Simulation summary

Task: estimate the DFT (PBEsol) result for a neutral Mo-on-P antisite in molybdenum phosphide (MoP) [P6₃/mmc] ((0001)-oriented, in-plane biaxial strain of +1%, supercell size 36 atoms).
Answer: D(E) averaged from about 0.4 eV below to about 0.4 eV above EF 0.463 states/eV per atom